orthorhombic magnesium mercury selenide MgHg2Se3 (100) (Imm2), 8.6 Å film
functional: HSE06 hybrid DFT
ionization energy: 6.19 eV

monoclinic lanthanum scandium tantalum oxide LaScTa2O8 (P2)
functional: LAK
remark: doubtful: it includes the strain energy of another functional's geometry
energy of formation: -3.56 eV/atom

tetragonal NpOSe (P4/nmm), neutral Np vacancy defect (Vac_Np), 24-atom cell, from the pure elements
functional: MACE-MPA-0 (machine-learned potential)
defect formation energy: 5.46 eV

triclinic Sn2Si5Ge7 (P1), P substitutional on Ge (P_Ge) (site 2 of 7), 1 in 14
functional: DFT-LDA
remark: doubtful: it includes the strain energy of another functional's geometry
substitution energy: 0.18 eV